Computed values

We ran rev-vdW-DF2//r²SCAN+rVV10 on the reaction Mo(CO)6 → Mo(CO)5* + CO on Si(100)-(2×1) with one Si–OH and one Si–H per dimer and all Si–OH sites along the same edge of the row (A = 1.18 nm² per cell) (remark: not checked against measurements) and found that its reaction energy (from the separated reactants to the adsorbed products) is 0.50 eV, its reaction energy (from the separated reactants to the separated products) is 0.63 eV and its desorption energy of the gaseous product is 0.13 eV. When one impact of a neutral 14.3 eV Xe atom on clean Pt(111) (incidence angle 45° from the surface normal, impact parameters 0.70 and 1.57 Å to two top-layer Pt atoms, slab at 0 K, depth measured from the topmost host atom, positive inward) is calculated with r²SCAN molecular dynamics (remark: one trajectory, not a mean), the distance from the projectile to its nearest atom (at 90.5 fs) is 1.97 Å, the distance from the projectile to its nearest atom (at 94.6 fs) is 1.96 Å, the distance from the projectile to its nearest atom (at 141.6 fs) is 2.91 Å, the distance from the projectile to its nearest atom (at 187.1 fs) is 3.37 Å, the distance from the projectile to its nearest atom (at 209.8 fs) is 3.74 Å and the distance from the projectile to its nearest atom (at 255.5 fs) is 4.70 Å. We ran a collision-limit estimate on ωB97M(2)//PBE0-D3(BJ) on the gas-phase reaction CoCp(CO)(CNMe) → CoCp(CNMe) + CO (CNMe: methyl isocyanide) (remark: not checked against measurements; far from the other functionals) and found that its log10 of an upper bound on the high-pressure rate constant in s⁻¹ (200 °C) is -14.5, its log10 of an upper bound on the high-pressure rate constant in s⁻¹ (300 °C) is -8.8 and its log10 of an upper bound on the high-pressure rate constant in s⁻¹ (400 °C) is -4.8. When the aqueous cleavage of the Hf-O bond of Hf(OH)3-OTi(OH)3 (a cluster model of doped or mixed HfO2) by acid hydrolysis with H3O⁺ (with 3 extra water molecules treated explicitly, 1 mol L⁻¹ etchant, via hydrolysis) is calculated with LC-ωPBE-D3(BJ)/SMD//B3LYP-D4 (remark: this method missed its lab check; includes the metal's uptake of water; the metal may hold too few waters; forms with a further bridge, which can be much lower, were left out), the Gibbs energy of the reactant complex relative to the separated reactants (25 °C) is -70.9 kJ/mol, the Gibbs energy of the transition state relative to the separated reactants (Hf-O breaks, 25 °C) is 5.6 kJ/mol and the Gibbs energy of the product complex relative to the separated reactants (25 °C) is -46.9 kJ/mol. When N_2O≡Si dangling bond near the Si(001)/Si4O5N2 interface (1.9 Å into the amorphous Si4O5N2 from interface 1, total charge 0, reaction: Si• + HCl → Si-Cl + H) is calculated with r²SCAN+rVV10 + transition-state theory with a kT/h prefactor (remark: one path at one site in one model; an end point may not be fully relaxed; not checked against measurements), the log10 of the zero-point-corrected forward rate per second (at 125 °C) is 4.1, the log10 of the zero-point-corrected forward rate per second (at 400 °C) is 7.9, the log10 of the zero-point-corrected reverse rate per second (at 125 °C) is 6.2 and the log10 of the zero-point-corrected reverse rate per second (at 400 °C) is 9.2. We ran harmonic transition-state theory on r²SCAN+rVV10//rev-vdW-DF2 on the reaction cyclo[CH(SiI)CHCHCHCH]* → (Cp)* + SiI* on Si-terminated TaSi2(10-12) (remark: the same calculation in rev-vdW-DF2 missed its lab check on barriers; only an estimate, as no saddle converged) and found that its log10 of the forward rate constant in s⁻¹ (200 °C) is 6.1, its log10 of the forward rate constant in s⁻¹ (300 °C) is 7.5, its log10 of the forward rate constant in s⁻¹ (400 °C) is 8.5 and its log10 of the backward rate constant in s⁻¹ (300 °C, per site at unit coverages) is 5.3. We ran r²SCAN+rVV10 on cubic zinc-blende GaN with 8.33% of the cations substituted by Ca and 8.33% by Zr (fully relaxed Ga40Ca4Zr4N48 supercell, one special quasi-random structure) (remark: not checked against measurements) and found that its energy relative to the wurtzite phase is 31.8 meV per formula unit. We ran r²SCAN+rVV10 on a free-standing (111) film of 5 cation layers cut from polar orthorhombic (Pca21) Hf0.5Zr0.5O2 (polar axis c, Hf and Zr in alternate planes, with 1 × (F⁻ added on the positive face and H⁺ added on the negative face) per 45 Å² cell) (remark: not checked against measurements; sensitive to the arrangement of H; the k-mesh can miss a band edge) and found that its electron affinity (from the bulk band edge, polarization's positive face) is 3.07 eV and its electron affinity (from the bulk band edge, polarization's negative face) is 1.88 eV. We ran optB86b-vdW on an antiparallel bilayer of HfS2 on GaS sliding from AbbA BaC to AbbA CbA stacking (sites lettered from the bottom, anions in capitals, strained to a common lattice) (remark: not checked against measurements; sensitive to the choice of valence shells) and found that its interlayer binding energy (in AbbA CbA stacking) is 20.81 meV/Å², its sliding barrier (out of AbbA CbA stacking) is 21.50 meV per unit cell, its sliding barrier per area (out of AbbA CbA stacking) is 1.914 meV/Å², its sliding barrier (out of AbbA BaC stacking) is 6.83 meV per unit cell and its peak interlayer shear stress (out of AbbA CbA stacking) is 408 MPa. We ran r²SCAN-D4//ωB97X-D3(BJ) on the gas-phase dissociation RhCp(CO)(N2) → Rh(CO)(N2) + Cp (remark: not checked against measurements) and found that its bond dissociation energy at 0 K is 3.35 eV. When the reaction Ir(C2H4)* → Ir* + C2H4* on Ir(111) precovered with 9.7 Zn per nm² (1.03 nm² cell) is calculated with optB88-vdW//rev-vdW-DF2 (remark: the same calculation in rev-vdW-DF2 missed its lab check on clean surfaces' barriers; the surface itself rearranges; only an estimate, as no saddle converged), the activation barrier from the adsorbed reactant is 1.56 eV and the reverse activation barrier from the separately adsorbed products is 0.60 eV. When the reaction Al-O + HF → Al-F + H-O of one molecule with one Al-O bond in amorphous Al2O3 (at one 1.85 Å bond picked for a low transition state, with the attacked Al bonded to 5 O, and the leaving O to 3 Al at angles of 92° and 145° to the bond, at the transition state) is calculated with r²SCAN+rVV10 (remark: a learned potential made the glass; the attacked bond doesn't fully break), the imaginary wavenumber with the rest of the glass held still is 30 cm-1, the distance from the attacked Al to the leaving O is 2.06 Å, the distance from the attacked Al to the molecule's F is 2.44 Å, the distance from the molecule's F to the transferred H is 1.21 Å and the distance from the leaving O to the transferred H is 1.14 Å. We ran r2SCAN on the Σ5 (310)[001] symmetric tilt coincidence-site-lattice boundary in CsCl-type NiAl with P occupying the Ni site (segregation site: most open Ni, boundary area per solute atom = 0.78 nm²) (remark: not checked against measurements; the solute relaxes over 1 Å off that site) and found that its segregation energy from a substitutional site in bulk NiAl (negative if bound) is -1.90 eV. We ran r²SCAN molecular dynamics on one impact of a neutral 15 eV Ar atom on monoclinic-phase HfO2(-111) without adsorbates (incident along the normal, aimed at a point 0.1 Å from the highest Hf atom, on a line that passes 1.69 Å from O at the top and 0.10 Å from Hf 0.9 Å below the top, slab at 0 K, depths below the host's highest atom, negative above it) (remark: one trajectory, not a mean) and found that its gain in potential energy (at 51.3 fs) is 2.22 eV, its gain in potential energy (at 62.6 fs) is 3.07 eV, its gain in potential energy (at 73.5 fs) is 3.54 eV and its gain in potential energy (at 115.1 fs) is 5.54 eV. When an O atom (bonded to 2 In and 2 Zn; 2.95 Å from the defect) at interstitial H (charge -1; as a hydroxyl; nearest metals Zn at 2.4 Å, Ga at 2.4 Å, Zn at 2.7 Å, In at 3.1 Å and In at 3.3 Å) in a-InGaZnO4 is calculated with r2SCAN (remark: not checked against measurements; a learned potential made the glass; metals trap two of the electrons, and in HSE06 such forms are almost never as stable as charge +1; includes a lasting rearrangement of the glass; without the cell's charged background, about 0.2 eV higher per unit of positive charge; with the core hole its sign may differ), the initial-state O 1s binding-energy shift (relative to its element's mean in the defect-free film) is -0.08 eV and the initial-state O 1s binding-energy shift (relative to the same atom without the defect) is -0.44 eV. We ran scalar-relativistic LDA on an isolated pair of neutral Zr and Ba atoms (lowest electronic state found, relative to the separate atoms) (remark: not checked against measurements) and found that its interaction energy (2.4 Å apart) is -1.517 eV and its interaction energy (2.6 Å apart) is -1.853 eV. When the gas-phase dissociative electron attachment e⁻ + TaCl(OMe) → TaCl⁻ + OCH3 is calculated with PBE0-D3(BJ)//ωB97X-D3(BJ) (remark: not checked against measurements; a ground state's spin is unsure), the thermochemical threshold energy at 0 K is 4.13 eV. When dissociative electron attachment to gas-phase PdH2 yielding H⁻ and PdH is calculated with PBE0-D3(BJ)//ωB97X-D3(BJ) (remark: not checked against measurements; a species has a lower, rearranged form), the thermochemical threshold energy at 0 K is 0.54 eV. When the gas-phase reaction Si(SiH3)(NMe2)3 → Si(SiH3)(NMe2)2 + NMe2 is calculated with a collision-limit estimate on r²SCAN-D4//PBE0-D3(BJ) (remark: not checked against measurements), the log10 of an upper bound on the high-pressure rate constant in s⁻¹ (200 °C) is -18.1, the log10 of an upper bound on the high-pressure rate constant in s⁻¹ (300 °C) is -11.4 and the log10 of an upper bound on the high-pressure rate constant in s⁻¹ (400 °C) is -6.7. When the reaction ZrCl4 → ZrCl3* + Cl* at a full inhibitor layer of butanethiol (bound by BuSH → C4H9S* + ½ H2; 5.6 per nm²), less one molecule per cell, on bare TiN(100) (1.78 nm² cell) is calculated with r²SCAN+rVV10 (remark: an unconfirmed saddle; the inhibitors move aside, over an unknown barrier; the reference layer relaxed to a lower form), the reacting Zr-Cl distance at the transition state is 3.20 Å, the reacting Zr-Ti distance at the transition state is 3.04 Å and the reacting Cl-Ti distance at the transition state is 3.57 Å. We ran optB88-vdW//rev-vdW-DF2 on the CH3CH(CH3)O-covered Si-terminated TiSi(210) surface (cell axes b < c < a) (in-plane cell area 0.97 nm²) (remark: not checked against measurements; the surface itself rearranges; at best metastable in rev-vdW-DF2; a forced packing, past saturation) and found that its mean formation energy per adsorbate (7.2 per nm², against CH4(g), H2O(g) and H2(g)) is 1.86 eV. When the gas-phase dissociative electron attachment e⁻ + SiF2(OMe) → SiF(OMe)⁻ + F is calculated with ωB97M-V//ωB97X-D3(BJ) (remark: not checked against measurements), the thermochemical threshold energy at 0 K is 4.41 eV. We ran CCSD(T)//ωB97X-D3(BJ) on the capture of a free electron by vapor-phase SiCl3(OSiH3) with dissociation to SiCl3⁻ + SiH3O (remark: not checked against measurements) and found that its thermochemical threshold energy at 0 K is 2.99 eV. We ran transition-state theory on r²SCAN+rVV10 on the reaction Hf(NMe2)4 → Hf(NMe2)3* + NMe2* (Hf(NMe2)4 = tetrakis(dimethylamido)hafnium) at a full inhibitor layer of HCOOH (bound by HCOOH → CHO2* + ½ H2; 7.6 per nm²) on bare Ru(0001) (1.57 nm² cell, gas at 10 Pa) (remark: not checked against measurements; from a constrained structure, not a true saddle; the inhibitors move aside, over an unknown barrier; with estimated vibrations) and found that its log10 of the prefactor of the reaction from the adsorbed state in s⁻¹ (250 °C) is 8.6 and its log10 of the rate constant of the reaction from the adsorbed state in s⁻¹ (250 °C) is -37.7.